Computed values

Task: estimate the RPBE//rev-vdW-DF2 result for detachment of acac from BH in BHOC(CH$_{3}$)(CHC(CH$_{3}$)(O))* on Mo(111), with both fragments remaining adsorbed (acac: acetylacetonate) (remark: the barrier may be too low, as DFT didn't follow the whole path).
Answer: activation energy (E$_{a}$) relative to the adsorbed reactant state 0.60 eV

Task: estimate the r2SCAN+rVV10//rev-vdW-DF2 result for the reaction Me-amd* → CH3NC(CH3)NCH2* + H* on Ru(10-11) (Me-amd: N,N'-dimethylacetamidinate) (remark: the same calculation in rev-vdW-DF2 missed its lab check).
Answer: activation energy (E$_{a}$) relative to the adsorbed reactant state 0.66 eV